Calculated properties

We ran LC-ωPBE-D3(BJ)/SMD//B3LYP-D4 on the aqueous cleavage of the Sn-O bond of Sn(OH)3-OGa(OH)2(H2O) (a cluster model of an oxide of In, Ga, Zn or Sn, such as IGZO or ITO) by oxalic acid (3 further explicit waters, etchant at 1 mol/L, a path on which the metal first binds the new group) (remark: this method missed its lab check; includes the metal's uptake of water; the metal may hold too few waters; forms with a further bridge, which can be much lower, were left out) and found that its Gibbs energy ΔG of the post-reactive complex relative to the reactants at infinite separation (25 °C) is -98.7 kJ/mol.

When the aqueous cleavage of the P-O bond of PO(OH)2-OSi(OH)3 (a cluster model of phosphosilicate glass) by HF with H3O⁺ (associative mechanism, 3 additional explicit waters, preformed etchant complex at 1 mol/L) is calculated with r2SCAN-D4/SMD//B3LYP-D4 (remark: this method missed its lab check), the Gibbs energy ΔG of the post-reactive complex relative to the reactants at infinite separation (25 °C) is -6.2 kJ/mol.

We ran LC-ωPBE-D3(BJ)/SMD//B3LYP-D4 on the breaking of the silicon-silicon bond in SiH$_{2}$(SiH$_{3}$)-SiH$_{3}$ (a molecular model of silicon) by the NH$_{2}$O⁻ ion in water (3 added explicit waters, c(etchant) = 1 mol/L, along the associative path) (remark: this method missed its lab check) and found that its Gibbs energy ΔG of the post-reactive complex relative to the reactants at infinite separation (25 °C) is -48.4 kJ/mol.

When the aqueous cleavage of the Ge-O bond of Ge(OH)3-OSi(OH)3 (a cluster model of SiGe's oxide) by HF with H3O⁺ (3 further explicit waters, etchant at 1 mol/L, its parts already together, associative path) is calculated with ωB97M-V/SMD//B3LYP-D4 (remark: this method missed its lab check), the Gibbs energy ΔG of the post-reactive complex relative to the reactants at infinite separation (25 °C) is 18.3 kJ/mol.

We ran r2SCAN-D4/SMD//B3LYP-D4 on the aqueous cleavage of the B-O bond of B(OH)2-OSi(OH)3 (a cluster model of borosilicate glass) by HF with H3PO4 (associative mechanism, 3 additional explicit waters, preformed etchant complex at 1 mol/L) (remark: this method missed its lab check) and found that its Gibbs energy ΔG of the post-reactive complex relative to the reactants at infinite separation (25 °C) is 8.7 kJ/mol.

We ran ωB97M-V/SMD//B3LYP-D4 on the attack of HF$_{2}$⁻ on Si(OH)$_{3}$-OZr(OH)$_{3}$ (a cluster representing zirconium silicate) that breaks the Si–O bond in water (3 added explicit waters, c(etchant) = 1 mol/L, along the associative path) (remark: this method missed its lab check; includes the metal's uptake of water; the metal may hold too few waters; forms with a further bridge, which can be much lower, were left out) and found that its Gibbs energy ΔG of the post-reactive complex relative to the reactants at infinite separation (25 °C) is -39.5 kJ/mol.

When the aqueous cleavage of the Ge-O bond of Ge(OH)F2-OGe(OH)3 (a cluster model of GeO2) by HF with H3O⁺ (3 further explicit waters, etchant at 1 mol/L, its parts already together, associative path) is calculated with PBE0-D3(BJ)/SMD//B3LYP-D4 (remark: this method missed its lab check), the Gibbs energy ΔG of the post-reactive complex relative to the reactants at infinite separation (25 °C) is 3.5 kJ/mol.

We ran r2SCAN-D4/SMD//B3LYP-D4 on the aqueous cleavage of the Ti-N bond of Ti(OH)3-NHTi(OH)3 (a cluster model of the oxidised surface of a nitride of Ti) by HF2⁻ with NH4⁺ (3 further explicit waters, etchant at 1 mol/L, its parts already together, a path on which the metal first binds the new group) (remark: this method missed its lab check; includes the metal's uptake of water; the metal may hold too few waters; forms with a further bridge, which can be much lower, were left out) and found that its Gibbs energy ΔG of the post-reactive complex relative to the reactants at infinite separation (25 °C) is -116.9 kJ/mol.

When HCl-mediated In–P bond scission in the InP model cluster In(OH)$_{2}$(H$_{2}$O)-PH$_{2}$ in water (1 M pre-complexed etchant, +3 explicit H2O, new metal-ligand bond forms first) is calculated with DLPNO-CCSD(T)/CBS//B3LYP-D4 plus ωB97M-V/SMD solvation (remark: this method missed its lab check; includes the metal's uptake of water; the metal may hold too few waters), the Gibbs energy ΔG of the post-reactive complex relative to the reactants at infinite separation (25 °C) is -48.3 kJ/mol.

When the Si(OH)$_{3}$-OAs(OH)$_{2}$ + HF$_{2}$⁻ reaction in water (Si–O cleavage, cluster model of arsenic-doped oxide) (3 added explicit waters, c(etchant) = 1 mol/L, along the associative path) is calculated with PBE0-D3(BJ)/SMD//B3LYP-D4 (remark: this method missed its lab check), the Gibbs energy ΔG of the post-reactive complex relative to the reactants at infinite separation (25 °C) is -6.6 kJ/mol.

When aqueous Si-C bond breaking with water as the reactant (SiF$_{3}$-CH$_{2}$SiH$_{3}$ cluster for SiC or SiCO) (neat H₂O, associative path, 3 added explicit H₂O) is calculated with PBE0-D3(BJ)/SMD//B3LYP-D4 (remark: this method missed its lab check), the Gibbs energy ΔG of the post-reactive complex relative to the reactants at infinite separation (25 °C) is -45.1 kJ/mol.

When the aqueous cleavage of the Si-Si bond of SiH3-SiH3 (a cluster model of silicon) by HCl (3 further explicit waters, etchant at 1 mol/L, its parts already together, direct path with no adduct) is calculated with LC-ωPBE-D3(BJ)/SMD//B3LYP-D4 (remark: this method missed its lab check; a structure keeps a stray imaginary mode), the Gibbs energy ΔG of the post-reactive complex relative to the reactants at infinite separation (25 °C) is -33.5 kJ/mol.

We ran PBE0-D3(BJ)/SMD//B3LYP-D4 on the aqueous cleavage of the Ge-O bond of GeCl(OH)2-OGeH3 (a cluster model of GeO2) by HF (3 further explicit waters, etchant at 1 mol/L, associative path) (remark: this method missed its lab check) and found that its Gibbs energy ΔG of the post-reactive complex relative to the reactants at infinite separation (25 °C) is 12.0 kJ/mol.

When the breaking of the silicon-silicon bond in Si(OH)$_{3}$-SiH$_{3}$ (a molecular model of silicon) by the OH⁻ ion in water (6 added explicit waters, c(etchant) = 1 mol/L, along the associative path) is calculated with ωB97M-V/SMD//B3LYP-D4 (remark: this method missed its lab check), the Gibbs energy ΔG of the post-reactive complex relative to the reactants at infinite separation (25 °C) is -129.6 kJ/mol.

We ran ωB97M-V/C-PCM//B3LYP-D4 on aqueous Si–O hydrolysis (cluster: Si(OSiH$_{3}$)(OH)$_{2}$-OSiH$_{3}$, model for: SiO$_{2}$, reagent: H2O, assisting species: HF) (3 added explicit waters, c(etchant) = 1 mol/L, along the associative path) (remark: this method missed its lab check) and found that its Gibbs energy ΔG of the post-reactive complex relative to the reactants at infinite separation (25 °C) is 39.3 kJ/mol.

When OH⁻-mediated B–N bond scission in the SiBN model cluster B(OH)$_{2}$-NHSiH$_{3}$ in water (3 added explicit waters, c(etchant) = 1 mol/L, along the associative path) is calculated with r2SCAN-D4/SMD//B3LYP-D4 (remark: this method missed its lab check), the Gibbs energy ΔG of the post-reactive complex relative to the reactants at infinite separation (25 °C) is -22.9 kJ/mol.